DFT results

Ba6Fe8S15 in I4/m, (100) surface, ending in S over half a plane of Ba, 2 S and 2 Fe, from the bulk band edges by DFT-HSE06 => ionisation energy 4.4 eV
(1-12)-oriented triclinic C10H9AgF3N3O3S surface in No. 2, 2 F termination above H (out of 4 H), H, C (out of CONH), C (out of C4ON), CF, ON (out of CONS), a half-occupied layer of C4H6, CS (out of CONS), C, C3ON (out of C4ON), ONH (out of CONH), Ag, 3 H (out of 4 H) and 2 F, from the bulk band edges by r2SCAN+rVV10 => ionisation energy 6.4 eV
(001)-oriented orthorhombic Mg14CdZnO16 surface in No. 47, Mg2CdZnO4 termination above Mg4O4, from the bulk band edges by DFT-HSE06 => ionisation energy 4.4 eV
(110)-oriented orthorhombic Ag3TaTe2Se2 surface in No. 35, a half-occupied layer of Ag termination above Te, from the bulk band edges by r2SCAN+rVV10 => ionisation energy 4.4 eV
(210)-oriented cubic InGa3As4 surface in No. 215, In (out of InGa) termination above As, a half-occupied layer of Ga and As, from the bulk band edges by DFT-HSE06 => ionisation energy 4.7 eV
Na3BS3 in C2/c, (001) surface, ending in half a plane of Na over BS3, from the bulk band edges by DFT-HSE06 => ionisation energy 4.5 eV
(001)-oriented orthorhombic Sr2SnO4 surface in No. 64, a half-occupied layer of O termination above O, from the bulk band edges by DFT-HSE06 => ionisation energy 7.1 eV
Cd(NH3)2B6O10N2H6 in Fdd2, (010) surface, ending in H over N, from the bulk band edges by r2SCAN+rVV10 => ionisation energy 6.4 eV
(100)-oriented orthorhombic Ba2MgHfSe5 surface in No. 36, Ba2MgHfSe5 termination above Ba2MgHfSe5, from the bulk band edges by DFT-HSE06 => ionisation energy 5.2 eV
(110)-oriented monoclinic Ag2Al2TeS3 surface in No. 5, Ag termination above S, from the bulk band edges by DFT-r2SCAN => ionisation energy 6.0 eV
(10-10)-oriented trigonal Ag3Co(CN)6 surface in No. 162, a half-occupied layer of Ag termination above 2 N, from the bulk band edges by DFT-r2SCAN => ionisation energy 6.7 eV
Na2Si2O5 in P21/c, (10-2) surface, ending in Na over 2 O, from the bulk band edges by DFT-HSE06 => ionisation energy 7.5 eV
(111)-oriented monoclinic CaGa4O7 surface in No. 15, Ca termination above Ga, from the bulk band edges by DFT-r2SCAN => ionisation energy 7.0 eV
(11-20)-oriented rhombohedral BiZn2SbO6 surface in No. 146, O termination above 2 O and BiZn2Sb, from the bulk band edges by DFT-HSE06 => ionisation energy 7.2 eV
(112)-oriented orthorhombic RhVO4 surface in No. 63, 2 O termination above O, from the bulk band edges by DFT-r2SCAN => ionisation energy 6.5 eV
(100)-oriented monoclinic KGdPdO3 surface in No. 12, O termination above GdO, from the bulk band edges by DFT-HSE06 => ionisation energy 4.3 eV